Calculated properties

Task: estimate the DFT (r2SCAN) result for orthorhombic Ca₇Tl₃N₂ (calcium thallium nitride) (space group Cmmm, No. 65).
Answer: density 5.21 g/cm³, energy above competing phases 7 meV/atom, cohesive energy 3.29 eV/atom and states at Fermi level 0.42 per eV per atom

Task: estimate the r2SCAN+rVV10 result for Cd3SeS2 (space group Fdd2).
Answer: magnetic moment 0.00 μB per atom

Q: What does r2SCAN+rVV10 give for a (312)-oriented surface of tetragonal La₄InSb₂ (lanthanum indium antimonide) (space group I4̄2d, No. 122)?
A: The surface energy is 1.02 J/m².

Q: What does r2SCAN+U give for triclinic Bi₄MnFe₃O₁₂ (bismuth manganese iron oxide) (space group P1, No. 1)?
A: The bulk modulus is 106 GPa.

Q: What does DFT (r2SCAN) give for tetragonal W-Mo compound W₄Mo (space group I4/m, No. 87)?
A: The bulk modulus is 311 GPa.

Q: What does hybrid DFT (HSE06) give for tetragonal La₃Si₆N₁₁ (space group P4bm, No. 100)?
A: The calculated least direct gap is 4.28 eV.

Q: What does r2SCAN+rVV10 give for a (011̄2)-oriented rhombohedral In₃AsSe₃ surface (space group R3m, No. 160)?
A: The surface energy is 0.31 J/m².

Q: What does r2SCAN+rVV10 give for a (101)-oriented tetragonal Ba₅Sb₂O₂ surface (space group P4/mmm, No. 123)?
A: The surface energy is 0.61 J/m².

Task: estimate the DFT (r2SCAN) result for a (101̄0)-oriented surface of hexagonal TmMn₆Si₆ (thulium manganese silicide) (space group P6/mmm, No. 191).
Answer: surface energy 1.80 J/m²

Task: estimate the DFT (r2SCAN) result for Ti5Si3C (space group P63/mcm).
Answer: formation energy -0.87 eV per atom

Task: estimate the r2SCAN with independent particles and HSE06's gap result for orthorhombic Hg₂CdTe₂S (space group Cmc2₁, No. 36).
Answer: spread of the onset of absorption between polarisations 0.16 eV, electronic permittivity by independent particles 8.88, limiting solar efficiency of a film 500 nm thick 23.3 % and absorption coefficient at 589 nm 8.14 per μm

Q: What does hybrid DFT (HSE06) give for Zn2TeSe (space group R3m)?
A: The calculated least direct gap is 1.47 eV, the density is 5.38 g/cm³ and the energy above competing phases is 30 meV/atom.
When ZnSe0.5Te0.5 (alloy, F-43m) is measured, the band gap is 2.3 eV.

Q: What does DFT (r2SCAN) give for RbLiO (space group Pnma)?
A: The electronic permittivity by r2SCAN is 2.94.

Task: estimate the r2SCAN+rVV10 result for monoclinic Ba₃Ge₂Sb₄ (space group P2₁/c, No. 14).
Answer: lowest optical vibration at Γ 24 cm⁻¹, highest vibration at Γ, with the longitudinal shift 239 cm⁻¹ and largest principal static permittivity 20.6

Task: estimate the r2SCAN+rVV10 result for trigonal Ca₂In₂SeS₄ (space group P3̄m1, No. 164).
Answer: lattice thermal conductivity along a at 300 K by the Boltzmann equation in r2SCAN 9.95 W/(m K), lattice thermal conductivity along b at 300 K by the Boltzmann equation in r2SCAN 9.95 W/(m K), lattice thermal conductivity along c at 300 K by the Boltzmann equation in r2SCAN 2.03 W/(m K), free path beyond which half of the heat is carried at 300 K by the Boltzmann equation in r2SCAN 40.3 nm, mean lattice thermal conductivity with one isotope of each element at 300 K by the Boltzmann equation in r2SCAN 7.38 W/(m K) and share of the heat-carrying phonons' scattering that is by four-phonon collisions at 300 K by the Boltzmann equation in r2SCAN 10.2 %

Task: estimate the r2SCAN+rVV10, with independent particles result for Li4Mg3Bi (space group Im-3m).
Answer: film's extinction coefficient k at 193 nm 1.62, film's refractive index n at 193 nm 0.42 and thickness for an optical density of 3 at 193 nm 74 nm